Computed values

1. BGaAlP3 (Imm2), (010) surface, 7.2 Å film: PBE+D3 (remark: doubtful: it includes the strain energy of another functional's geometry) surface formation energy 1.0 J m-2